| compound | case | functional | remark | result |
|---|---|---|---|---|
| the aqueous reaction H2O + Ge(OH)(GeH3)2(SiH3) → GeH4 + Ge(OH)2(GeH3)(SiH3) | undissociated molecules at 1 mol/L in pure water, no explicit solvent | LC-ωPBE-D3(BJ)/SMD//B3LYP-D4 | checked against only a few measurements | Gibbs free energy of reaction at 25 °C -6.5 kJ mol⁻¹ |
| reaction in water with HCl and Ti(OH)3(OTi(OH)3) as reactants and TiCl(OH)3 and Ti(OH)4 as products | 1 M undissociated species in pure water, implicit solvent only | ωB97M-V/C-PCM//B3LYP-D4 | checked against only a few measurements | Gibbs free energy of reaction at 25 °C -19.4 kJ mol⁻¹ |
| aq. reaction producing CH3COOH + SiH(SiH3)2(OSiH3) from CH3C(O)OOH + SiH(SiH3)3 | 1 M undissociated species in pure water, implicit solvent only | DLPNO-CCSD(T)/CBS//B3LYP-D4 plus ωB97M-V/SMD solvation | checked against only a few measurements | Gibbs free energy of reaction at 25 °C -486.4 kJ mol⁻¹ |
| aq. reaction producing NH3 + Ge(OH)4 from H2O + Ge(OH)3(NH2) | 1 M undissociated species in pure water, implicit solvent only | ωB97M-V/SMD//B3LYP-D4 | checked against only a few measurements | Gibbs free energy of reaction at 25 °C -22.3 kJ mol⁻¹; Eel(products) − Eel(reactants) -13.4 kJ mol⁻¹ |
| the aqueous reaction H2O + SiF(OH)(OSiH3)2 → HF + Si(OH)2(OSiH3)2 | undissociated molecules at 1 mol/L in pure water, no explicit solvent | r2SCAN-D4/SMD//B3LYP-D4 | checked against only a few measurements; the continuum hydrates HF too weakly | Gibbs free energy of reaction at 25 °C 32.9 kJ mol⁻¹ |
| aq. reaction producing GeF(GeH3)3 + GeH4 from HF + Ge(GeH3)4 | 1 M undissociated species in pure water, implicit solvent only | ωB97M-V/C-PCM//B3LYP-D4 | checked against only a few measurements | Gibbs free energy of reaction at 25 °C -5.8 kJ mol⁻¹ |
| the aqueous reaction H2O2 + Si(OH)4 → H2O + Si(OH)3(OOH) | undissociated molecules at 1 mol/L in pure water, no explicit solvent | r2SCAN-D4/SMD//B3LYP-D4 | checked against only a few measurements | Gibbs free energy of reaction at 25 °C 21.8 kJ mol⁻¹ |
| aq. reaction producing SiH3(OH) + SiF2(OH)2 from H2O + SiF2(OH)(OSiH3) | 1 M undissociated species in pure water, implicit solvent only | PBE0-D3(BJ)/SMD//B3LYP-D4 | checked against only a few measurements | Gibbs free energy of reaction at 25 °C 1.5 kJ mol⁻¹ |
| reaction Si(CH3)(OSiH3)3 + H2SO4 → Si(CH3)(OSiH3)2(OS(O)2(OH)) + SiH3(OH) in aqueous solution | 1 M undissociated species in pure water, implicit solvent only | DLPNO-CCSD(T)/CBS//B3LYP-D4 plus ωB97M-V/SMD solvation | checked against only a few measurements | Gibbs free energy of reaction at 25 °C 15.5 kJ mol⁻¹ |
| aqueous conversion of H2SO4 and Si(OH)(NHSiH3)3 into SiH3(NH2) and Si(OH)(NHSiH3)2(OS(O)2(OH)) | 1 M undissociated species in pure water, implicit solvent only | PBE0-D3(BJ)/SMD//B3LYP-D4 | checked against only a few measurements | Gibbs free energy of reaction at 25 °C -52.9 kJ mol⁻¹ |
| the aqueous reaction HF + H9N3O2Si3 (SMILES O[Si]1(O)N[SiH2]N[SiH2]N1) → SiF(OH)2(NHSiH2NHSiH2NH2) | undissociated molecules at 1 mol/L in pure water, no explicit solvent | ωB97M-V/C-PCM//B3LYP-D4 | checked against only a few measurements | Gibbs free energy of reaction at 25 °C -71.4 kJ mol⁻¹ |
| reaction between HF and In(OH)2(NHInF(OH)(H2O))(H2O) in water yielding In(OH)2(NH2)(H2O) and InF2(OH)(H2O) | 1 M undissociated species in pure water, implicit solvent only | DLPNO-CCSD(T)/CBS//B3LYP-D4 plus ωB97M-V/SMD solvation | checked against only a few measurements; the continuum hydrates HF too weakly | Gibbs free energy of reaction at 25 °C -27.4 kJ mol⁻¹ |
| aqueous-phase conversion of H2SO4 and Zr(OH)3(OZr(OH)3) to Zr(OH)3(OS(O)2(OH)) and Zr(OH)4 | 1 M undissociated species in pure water, implicit solvent only | PBE0-D3(BJ)/SMD//B3LYP-D4 | checked against only a few measurements | Gibbs free energy of reaction at 25 °C -32.2 kJ mol⁻¹ |
| aq. reaction producing SiH3Cl + SiH2Cl(SiH3) from Cl2 + SiH2(SiH3)2 | 1 M undissociated species in pure water, implicit solvent only | r2SCAN-D4/SMD//B3LYP-D4 | checked against only a few measurements | Gibbs free energy of reaction at 25 °C -347.9 kJ mol⁻¹ |
| reaction in water with HF and Si(OH)3(OGe(OH)3) as reactants and Si(OH)4 and GeF(OH)3 as products | 1 M undissociated species in pure water, implicit solvent only | PBE0-D3(BJ)/SMD//B3LYP-D4 | checked against only a few measurements; the continuum hydrates HF too weakly | Gibbs free energy of reaction at 25 °C -24.8 kJ mol⁻¹ |
| the aqueous reaction NH3 + SiH(OSiH3)3 → Si(NH2)(OSiH3)3 + H2 | undissociated molecules at 1 mol/L in pure water, no explicit solvent | DLPNO-CCSD(T)/CBS//B3LYP-D4 plus ωB97M-V/SMD solvation | checked against only a few measurements | Gibbs free energy of reaction at 25 °C -38.8 kJ mol⁻¹ |
| aq. reaction producing H2O + Si(OH)2(AsH2)(SiH3) from H2O2 + SiH(OH)(AsH2)(SiH3) | 1 M undissociated species in pure water, implicit solvent only | LC-ωPBE-D3(BJ)/SMD//B3LYP-D4 | checked against only a few measurements | Gibbs free energy of reaction at 25 °C -436.6 kJ mol⁻¹ |
| the aqueous reaction Si(OH)2(CH3)(OSiH3) + NH3 → Si(OH)2(CH3)(NH2) + SiH3(OH) | undissociated molecules at 1 mol/L in pure water, no explicit solvent | ωB97M-V/SMD//B3LYP-D4 | checked against only a few measurements | Gibbs free energy of reaction at 25 °C 54.1 kJ mol⁻¹; Eel(products) − Eel(reactants) 59.9 kJ mol⁻¹ |
| the aqueous reaction HF + GeH(GeH3)3 → GeHF(GeH3)2 + GeH4 | undissociated molecules at 1 mol/L in pure water, no explicit solvent | r2SCAN-D4/SMD//B3LYP-D4 | checked against only a few measurements; the continuum hydrates HF too weakly | Gibbs free energy of reaction at 25 °C -17.3 kJ mol⁻¹ |
| the aqueous reaction Si(OH)2(NH2)2 + H3PO4 → NH3 + Si(OH)2(NH2)(OP(O)(OH)2) | undissociated molecules at 1 mol/L in pure water, no explicit solvent | LC-ωPBE-D3(BJ)/SMD//B3LYP-D4 | checked against only a few measurements | Gibbs free energy of reaction at 25 °C -55.1 kJ mol⁻¹ |
| aq. reaction producing HCl + SiF(OH)2(OSiH3) from HF + SiCl(OH)2(OSiH3) | 1 M undissociated species in pure water, implicit solvent only | PBE0-D3(BJ)/SMD//B3LYP-D4 | checked against only a few measurements; the continuum hydrates HF too weakly | Gibbs free energy of reaction at 25 °C -38.0 kJ mol⁻¹ |
| aq. reaction producing H2O + Ge(OH)(GeH3)2(OSiH3) from H2O2 + Ge(OH)(GeH3)2(SiH3) | 1 M undissociated species in pure water, implicit solvent only | r2SCAN-D4/SMD//B3LYP-D4 | checked against only a few measurements | Gibbs free energy of reaction at 25 °C -434.5 kJ mol⁻¹ |
| the aqueous reaction H2O + GeH(SiH3)3 → H2 + Ge(OH)(SiH3)3 | undissociated molecules at 1 mol/L in pure water, no explicit solvent | DLPNO-CCSD(T)/CBS//B3LYP-D4 plus ωB97M-V/SMD solvation | checked against only a few measurements | Gibbs free energy of reaction at 25 °C 21.6 kJ mol⁻¹ |
| aqueous reaction H3PO4 + [BF(OH)2(OSiH3)]⁻ → [P(O)(OH)2(OBF(OH)2)]⁻ + SiH3(OH) | 1 M undissociated species in pure water, implicit solvent only | r2SCAN-D4/SMD//B3LYP-D4 | checked against only a few measurements | Gibbs free energy of reaction at 25 °C -34.2 kJ mol⁻¹ |